Compound, System, Method, Frequency of the lowest Γ-point optical mode (negative values denote imaginary frequencies) [1/cm]
CuAu-ordered copper aluminum diselenide, "uniaxial strain ∥ [110]: +1.6%, transverse dimensions constant", rVV10, -27.89